## zinc-blende SiGe in F-43m, Ni on Si's site, an ordered alloy, in its lowest form at each charge
HSE06 results
remark: the same atoms are lower as another defect; the spin is unsure; it may have changed its form; a charge isn't stable at this strain; not checked against measurements
(+1/0) charge transition level above the VBM at -1% strain under uniaxial stress along [110], most favorable defect orientation: -0.043 eV